Calculated properties

BaCaHf₂O₆ (Pm, monoclinic) by MACE-MPA-0 (machine-learned potential) (remark: doubtful) => formation energy from the elements -3.48 eV/atom
ordered W₀.₅Mo₀.₅N (Imm2, orthorhombic) by r²SCAN => cell parameter a 2.863 angstrom, b-axis lattice constant 5.739 angstrom, c 4.960 angstrom, density ρ 12.54 g/cc, mean nearest-neighbor separation 2.166 angstrom, shortest Mo–neighbor distance in the first coordination shell 2.166 angstrom